According to RPBE//rev-vdW-DF2, the reaction MoOCl3* → MoOCl2* + Cl* on Mo(110) precovered with 3.6 C2H5 per nm² (1.12 nm² cell) (remark: the layer rearranges into a higher form than its reference, and a lower one may exist; further bonds break past the saddle) has an ETS − E(gas-phase reactant) of -1.85 eV and a difference in gas-referenced transition-state energy between the covered and clean surfaces (covered − clean) of 1.16 eV.
According to PBE0-D3(BJ)//ωB97X-D3(BJ), the reactant complex of the gas-phase protolysis Rh(NH2)2Cl + NH3 → Rh(NH2)3 + HCl (singlet) (remark: not checked against measurements) has a relative enthalpy ΔH at 298 K (isolated reactants taken as zero) of -60.0 kJ/mol.
According to DFT-HSE06, F on O's site next to Mg on Zr's site in monoclinic ZrO2 (space group P21/c) (charge 0, spin 1/2, on the O site with 3 Zr at a mean 2.09 Å, about C1 symmetry, nucleus: Mg with 1 F at 2.06 Å and 6 O at 2.14 to 2.45 Å, part of the defect, 2.18 Å from the atom with the most spin) (remark: this charge is never the stable one; the isotropic part lacks core polarization) has a ²⁵Mg HFC principal component Aii (smallest in magnitude) of 1.59 MHz, an intermediate-magnitude principal value of the ²⁵Mg hyperfine tensor of 2.39 MHz and a ²⁵Mg principal hyperfine coupling constant of largest magnitude of 2.40 MHz.
According to DFT-r2SCAN, Ti-substituted GaN (P63mc, Ga-site dopant fraction 2.78%, dopant concentration 1.2×10²¹ cm⁻³) (periodic array of neutral dopants, undoped r2SCAN lattice, site symmetry m, no SOC) (remark: the same calculation in HSE06 missed its lab check; another form is close in energy, and other methods may prefer it; dopant states pin the Fermi level, so the carrier count is an estimate) has a calculated shift in bandgap energy from the undoped to the doped crystal (host-like band edges) of 0.111 eV.
At the TASK level, V_O near the interface of nitrided SiO2 on Si(001) (4.0 Å deep in the a-SiO2 layer measured from interface 1, bonded to 2 Si) (remark: one site in one model; the same calculation in HSE06 missed its lab check) shows a Hubbard U of the defect level, U_eff, with q = +1 as the middle charge state of -1.54 eV.
According to DFT-PBEsol, an isolated Al adatom on Ta(110) under 3% biaxial compressive strain (remark: not checked against measurements) has an adatom migration barrier for hopping in the most favourable direction of 0.297 eV.
According to HSE06-D3(BJ)//r²SCAN+rVV10 with a ωB97M-V cluster correction, the reaction O-H* + WF6 → O-WF5* + HF (first ligand exchange) on β-Si3N4(0001) (OH: 6.0/nm², NH: 6.0/nm²) (cell area 1.50 nm²) (remark: r2SCAN+rVV10 missed its lab check on barriers; a lower path may exist; other bonds change too) has a barrier height ΔE‡ referenced to the adsorbed reactant state of 1.26 eV and an overall ΔE‡ including the desorption step (greatest rise from any state to any that follows it) of 1.26 eV.
At the LC-ωPBE-D3(BJ)/SMD//B3LYP-D4 level, Si–N scission by 2 HF(aq) in the Si(CH3)3-NHSiH3 cluster representing SiCN (associative route in 1 M pre-associated etchant with 3 extra explicit solvent waters) (remark: this method missed its lab check; the change with temperature is unreliable; ωB97M-V's Si-N barriers are far below those from measured etch rates) shows a lg(k/s⁻¹) per bond from Eyring theory at 80 °C and c(preassociated etchant) = 1 mol/L of 6.3.
At the DFT-r2SCAN level, a Ga atom (with a share of the trapped electrons; neighbours O at 1.87, 1.90 and 2.02 Å; nearest metal Zn at 2.52 Å; 3.63 Å from the defect) at interstitial H (charge -1; as a hydroxyl; nearest metals Ga at 2.4 Å, In at 2.8 Å, Zn at 2.9 Å, Zn at 3.0 Å and Ga at 3.6 Å) in amorphous indium gallium zinc oxide with an atomic ratio of In:Ga:Zn = 3:2:1 (remark: not checked against measurements; a learned potential made the glass; it may ionize in a larger cell; metals trap two of the electrons, and in HSE06 such forms are almost never as stable as charge +1; includes a lasting rearrangement of the glass; without the cell's charged background, about 0.2 eV higher per unit of positive charge; with the core hole its sign may differ) shows a ΔEB(Ga 1s, initial state) with respect to the pristine-film Ga average of -0.08 eV and a Ga 1s binding energy shift without final-state effects, relative to the same atom in the absence of the defect of -0.11 eV.
At the RPBE on rescaled r²SCAN geometries level, a free-standing 2.93 nm thick (010) film of TiSi2 (space group Cmcm, orthorhombic) (21 atomic layers, Si termination top and bottom, bulk-truncated d12(Si–Ti) = 1.99 Å) (remark: this method missed its lab check on elements' work functions) shows a work function Φ of 5.04 eV.
According to DD-RSH-CAM, a Ca substitutional on Y in YAG (Y3Al5O12) (space group Ia-3d, cubic) has a r_min(Ca–O), charge state q = -1 of 2.36 Å and a Ca displacement from the ideal lattice site, charge state -1 of 0.00 Å.
According to LAK + Landauer transport, O at the Σ3 (112)[1-10] CTB in BCC W (interstitial impurity, 2.71 impurity atoms per nm²) (remark: the same calculation in r2SCAN missed its lab check on pure metals' clean boundaries; may not be converged) has an excess specific resistance relative to the clean boundary of 0.2 fΩ m², a RA of 1.30 fΩ m², a mean electron reflection probability of 48.8 % and a ballistic Landauer conductance per unit area of 0.3742 ×10¹⁵ S/m².
At the r²SCAN+rVV10 + harmonic transition-state theory on rescaled r²SCAN geometries and vibrations level, F migration by the interstitial mechanism in Pd (space group Fm-3m) (remark: not checked against measurements; run without spin, though r2SCAN would give the crystal moments; most of the impurity would be trapped at vacancies, so a measured diffusivity would be lower) shows a log₁₀[D(100 °C)/(m² s⁻¹)] of -9.5, a log₁₀[D(400 °C)/(m² s⁻¹)] of -8.0, a log₁₀[D(800 °C)/(m² s⁻¹)] of -7.3, a diffusion Ea (local Arrhenius slope, 400 °C) of 0.26 eV and a log10 of the diffusion pre-exponential factor D0 (m²/s) at 400 °C of -6.1.
According to ωB97M-V//r²SCAN+rVV10, the reaction Ti* + 2 In(CH3)3(g) → [2 In in Ti's place, with 2 CH3 adsorbed]* + Ti(CH3)4(g) at a top Ti atom (originally bonded to 5 O) on bare rutile TiO2(110) (1.15 nm² cell) (remark: not checked against measurements; a state may be metastable; sensitive to the slab's thickness; the new atom lies far from the old one's site) has a conversion reaction energy of 1.30 eV.
At the DD-RSH-CAM level, Mo at an interstitial site in quartz-type GeO2 (remark: a lower state may be missing; less sure for a partly filled d or f shell; the host's gap may be too wide; this method missed its lab check) shows a (+/0) CTL above the VBM of 5.03 eV, a (+/0) CTL below the CBM of 3.35 eV and a (0/2-) CTL below the CBM of 1.58 eV.
At the DFT-HSE06 level, an O vacancy in amorphous Sn-Zn oxide (Sn:Zn = 1:2) (mean over 5 sites with 2 Sn + 2 Zn around the O site) (remark: a learned potential made the glass; probably too shallow; leaves out levels buried in the valence band; some of its traps are shallow in r2SCAN, and may ionise in a larger cell) shows a position of the filled Kohn-Sham defect state relative to the CBM, q = 0 of -1.40 eV.
At the PBEsol on HSE06 geometries level, Zn on Si's site in zinc-blende SiGe (space group F-43m) (an ordered alloy, charge -1, spin 1/2, about Cs symmetry, nucleus: Ge with 3 Si at 2.38 to 2.41 Å and 1 Zn at 2.39 Å, 3.93 Å from the atom with the most spin, mean of 2 alike) (remark: probably depends on the cell's size; the isotropic part lacks core polarization) shows a ⁷³Ge isotropic HF parameter a of -2.68 MHz and a uniaxial part (A∥ − A_iso)/2 of the Ge-73 hyperfine tensor of -1.37 MHz.
According to optB88-vdW//rev-vdW-DF2, CCNH* → CCN* + H* on Pt(111) (remark: the same calculation in rev-vdW-DF2 missed its lab check) has an activation energy from the adsorbed reactant of 1.02 eV.
At the r²SCAN with semicore states level, an O atom (bonded to 3 Ga at 1.82 to 1.91 Å) in amorphous gallium zinc oxide with an atomic Ga:Zn ratio of 5:1 (quenched, defect-free, sample ID 5) (remark: such values missed their lab check; a learned potential made the glass) shows a NQCC C_Q for ¹⁷O of 6.13 MHz.
According to rev-vdW-DF2, adsorbed Si2H6 on the Si-terminated tetragonal-phase MoSi2(112) slab with a preadsorbed (CH3)3CN coverage of 2.4 nm⁻² (supercell area of 1.65 nm²) has a length of the longest Si-H bond within the adsorbed species of 1.50 Å and an intra-adsorbate Si–Si bond length of 2.35 Å.
At the HSE06-D3(BJ)//r²SCAN+rVV10 level, the etch step (*Si)GeH2Cl + H2O(g) → *SiH + GeH2Cl(OH)(g) (H2O breaking the last Ge-Si back bond) on H-terminated Si(111) (one H per surface Si atom) (cell area 1.15 nm²) (remark: its k-points omit Γ, so the gap may be too wide) shows a lowest unoccupied orbital energy ε_LUMO of the slab relative to E_vac (post-step, any volatile product removed) of -3.42 eV.
According to DFT-HSE06, Si/Ti co-substituted ZrO2 (monoclinic, P21/c) with cation fractions of 3.12% and 3.12%, respectively (cell and ions relaxed to zero stress, single Zr30SiTiO64 SQS cell) (remark: not checked against measurements) has a calculated band gap Eg (counting any defect levels) of 4.89 eV.
At the LAK ΔSCF on r²SCAN geometries level, an O atom (of a hydroxyl; neighbours Ga at 1.89 Å (which has 4 O), In at 2.16 Å (5 O), In at 2.61 Å (6 O); H at 1.040 Å; 1.04 Å from the defect) at interstitial H (charge +1; as a hydroxyl; nearest metals Ga at 2.4 Å, Ga at 2.7 Å, In at 2.8 Å, In at 2.8 Å and In at 2.8 Å) in amorphous indium gallium oxide with an atomic In:Ga ratio of 1:1 (remark: a learned potential made the glass; without the cell's charged background, about 0.2 eV higher per unit of positive charge) shows an EB(O 1s) − ⟨EB(O 1s, defect-free film)⟩ of 1.69 eV.
At the rev-vdW-DF2 level, Al(N(CH3)2)Br2 on an Al-terminated D0₂₃-ZrAl3(110) slab (remark: this method missed its lab check) shows an E_ads (negative if bound) of -2.77 eV and a formation energy (reference states: Al(s), HBr(g), CH4(g), NH3(g), H2(g)) of -3.29 eV.